At the r2SCAN+U level, the (0001) surface of Cr2(SO4)3 [R-3] (ending in CrO3 over 3 O) shows a site-projected magnetic moment of the outermost Cr atoms of 2.43 μB.

At the r2SCAN with HSE06 band edges level, Cu on Si's site in zinc-blende GeSi [F-43m] (remark: further charges may be stable) shows an acceptor ionization energy (0/-) of 0.38 eV, a (0/-) acceptor level below the conduction band of 0.71 eV, a (-/2-) double acceptor level above the valence band of 0.87 eV and a (-/2-) double acceptor level below the conduction band of 0.23 eV.

According to r2SCAN+U+rVV10, the (010) facet of triclinic MnSb₂F₁₂ [P1̄, #2] (a half layer of F termination above Sb, a half layer of F and Mn) has a site-projected magnetic moment of the outermost Mn atoms of 4.24 μB.

At the r2SCAN level, the (314̄) facet of monoclinic Ce₅C₆Br₃ [C2/m, #12] (2 Ce termination above CeC₆Br₃) shows a specific surface energy of 0.55 J/m^2.

At the HSE06 level, the complex formed by a Mg-on-Hf substitution and a H interstitial (Mg_Hf–Hᵢ) in monoclinic ordered Hf₀.₅Zr₀.₅O₂ [Pc, #7] (an ordered alloy) (remark: the host may rearrange around Mg_Hf–H_i(+1)) shows a (+/-) transition level above the valence band of 1.07 eV and a (+/-) transition level below the conduction band of 4.52 eV.

At the r2SCAN with HSE06 band edges level, a Be-on-Si antisite (Be_Si) in tetragonal BeCdSi₂P₄ [I4̄, #82] (site 2b at 0 0 0.5) (remark: further charges may be stable) shows a number of unpaired electrons in the 0 charge state of 0.00, a number of unpaired electrons in the -1 charge state of 1 and a number of unpaired electrons in the -2 charge state of 0.00.

According to r2SCAN, the (001) surface of GdMoO4Cl [C2/m] (ending in O over Mo) has a site-projected magnetic moment of the outermost Gd atoms of 6.87 μB.

At the r2SCAN+rVV10 with HSE06 band edges level, a Sb vacancy (V_Sb) in monoclinic Ba₃Sb₂S₇ [C2/c, #15] (site 8f at 0.23 0.03 0.99, in the growth that favours it most) (remark: further charges may be stable) shows a charge-state +2 formation energy (EF at the VB maximum) of -0.09 eV, a charge-state +1 formation energy (EF at the VB maximum) of 0.02 eV and a charge-state -1 formation energy (EF at the VB maximum) of 2.77 eV.